Simulation summary

GePtSe (P213) by r2SCAN+rVV10 => conduction-band density of states effective mass 2.43 m_e, minimum directional electron effective mass 0.67 m_e, maximum directional electron effective mass 0.67 m_e, energy of the next band above the CBM at the same k-point, relative to the CBM 0.13 eV, valence-band DOS effective mass 1.75 m_e, lowest hole effective mass in any crystal direction 0.30 m_e